| formula | space group | case | theory | remark | result |
|---|---|---|---|---|---|
| zircon-type ZrSiO₄ | - | Ta substituting for Si | HSE06 | this method missed its lab check on levels | zero-phonon line for hole capture in charge state 0 5.21 eV; reorganization energy for hole capture by the q = 0 defect 1.21 eV; average phonon energy ⟨ħω⟩ for hole trapping at a defect of charge 0 70 meV; Huang–Rhys factor (lower bound) for hole capture in the 0 charge state 17.2; classical barrier height E_b for nonradiative h⁺ capture at q = 0 3.30 eV; PL band maximum ħω_max for radiative capture of a VBM hole in charge state 0 4.00 eV |
| Si(100)-(2×1), with one H on each dimer atom, after adding 5.1 HF per nm² | - | one impact of a neutral 25 eV Ar atom, θ_i = 0°, aimed at a spot 0.1 Å from the highest-lying Si atom, trajectory line 1.17 Å from H lying 1.0 Å above the top and 1.29 Å from H lying 0.5 Å above the top, T = 0 K, evaluated at the force maximum on the projectile | RPBE on r2SCAN geometries | not checked against measurements; one trajectory, not a mean | potential energy with respect to the substrate at rest and the projectile at infinite separation 12.32 eV |
| hydroxylated hexagonal La₂O₃(0001) (10.0 OH/nm²) | - | O atom (in C7H12HfNO; bonded to H and Hf, and to La of the surface; accepting an H bond from O) of the adsorbed product of the step O-Hf(C5H5)(NMe2)2* + H2O → O-Hf(C5H5)(NMe2)(OH)* + HNMe2 (earlier: HfCp(NMe2)3 binds at O-H and loses NMe2 as HNMe2), at a coverage of 0.83/nm² | r2SCAN ΔSCF on r2SCAN+rVV10 geometries | its lab check passed, but had no case like this; one of several forms of this termination; the surface is metastable, as it has a lower form; the substrate's O line converged slowly; the product may have lower forms | initial-state term of ΔE_B(O 1s) relative to the substrate line 1.53 eV |
| Hf(NH)I₄* dissociation into HfI₄* and NH* on the Hf/N-terminated HfN(100) surface | - | - | rev-vdW-DF2 | this method puts whole depositions too far uphill | energy of reaction with all species adsorbed separately 0.81 eV |
| hydroxylated m-HfO₂(-111) with 2.3 terminal and 2.3 bridging OH groups per nm² | - | band of the antisymmetric Si-Cl stretch of Cl bonded to Hf and Si (one mode per cell) at the reacting site after the step O-H* + Si(nPr)Cl3 → O-Si(nPr)Cl2* + HCl, cell area 1.3 nm² | PBEsol | not checked against measurements; the product may have lower forms | surface-normal component of the infrared intensity per cell 3.8 km/mol |
| the reaction SiHOC(CF3)(CHC(CF3)(O))* → SiOC(CF3)(CHC(CF3)(O))* + H* on Ir(100) | - | - | optB88-vdW//rev-vdW-DF2 | not checked against measurements | energy of reaction with all species adsorbed separately -0.14 eV |
| a 4-atom Mo cluster on bare β-Si3N4(0001) | - | lowest form found, unreacted with the surface | rev-vdW-DF2 | the same calculation in r2SCAN+rVV10 missed its lab check; an atom lies within the surface; the intact adatom is only metastable; the surface is metastable, as it has a lower form | binding energy per atom relative to isolated adatoms (positive = bound) 0.14 eV |
| α-quartz SiO₂ | P3₂21 | S substituting for O paired with As substituting for Si, charge 0, spin 1/2, about C1 symmetry, nucleus: O with 2 Si at 1.61 Å, 6.27 Å from the atom with the most spin | HSE06 | - | p-orbital spin population in the atom's PAW sphere 0.007 electrons |